| Crystal | Case | Method | Remark | Absolute value of the vacuum-level discontinuity across the film [eV] |
|---|---|---|---|---|
| a free-standing (101) film of 5 cation layers cut from tetragonal (P42/nmc) HfO2 | indexed on a 3.6 × 3.6 × 5.2 Å cell, with 4 H2O taken up on each face per 45 Å² cell | LDA on r2SCAN+rVV10 geometries | not checked against measurements; it may have no barrier to the lower form; some molecules are loosely bound and turn easily; sensitive to the arrangement of H; only metastable | 0.20 |